Calculated properties

Formula	Space group	Functional	ΔE relative to the R-3m configuration [meV/atom]
InSbTe2	Fd-3m, cubic	GGA-PBEsol	0.949